Simulation summary

A neutral vacancy on the Se sublattice (V$_{\mathrm{Se}}$) (site 3 of 8) in monoclinic ordered Sn$_{0.5}$Ge$_{0.5}$Se (space group Cm, no. 8) (48-atom cell) was studied in HSE06, where its calculated HOMO-LUMO energy gap ΔE$_{HL}$ equals 0.000 eV.

Within MACE-MPA-0 (machine-learned potential), a neutral P-on-Ru antisite in SrRu2SiP (space group I4mm) (25-atom cell, from the pure elements) is found to have a defect formation enthalpy ΔH$_{f}$ of 2.39 eV.

Within optPBE-vdW, the (100) surface of BaCuAs (space group I41md) (11.0 Å film) is found to have a workfunction of 3.30 eV.

A neutral H interstitial (H$_{\mathrm{i}}$) in trigonal TaPtSSe$_{3}$ (space group P3m1, no. 156) (24-atom cell) was studied in HSE06+D3(BJ), where its DOS near E$_{F}$ (about ±0.4 eV) equals 0.252 states/eV per atom.

A neutral vacancy on the As sublattice (V$_{\mathrm{As}}$) (next to 4 In) in trigonal ordered In$_{2.5}$Al$_{0.5}$N$_{2}$As (space group P3m1, no. 156) (36-atom cell, from the pure elements) was studied in WC (remark: doubtful: it includes the strain energy of another functional's geometry), where its defect formation enthalpy ΔH$_{f}$ equals -1.23 eV.

Within r2SCAN+rVV10, a neutral vacancy on the N sublattice (V$_{\mathrm{N}}$) (site 1 of 3) in monoclinic AlB$_{3}$N$_{3}$As (space group Pm, no. 6) (32-atom cell) is found to have a DOS near E$_{F}$ (about ±0.4 eV) of 0.116 states/eV per atom.

A neutral vacancy on the W sublattice (V$_{\mathrm{W}}$) in hexagonal WRh$_{5}$ (space group P$\bar{6}$2m, no. 189) (36-atom cell) was studied in r2SCAN, where its DOS near E$_{F}$ (about ±0.4 eV) equals 1.096 states/eV per atom.

A neutral Cu interstitial (Cu$_{\mathrm{i}}$) in trigonal NaSnGaF$_{6}$ (space group P312, no. 149) (27-atom cell) was studied in r2SCAN+rVV10, where its net μ$_{spin}$ per cell equals 1 μB and its maximum spin magnetic moment on a single atom equals 0.451 μB.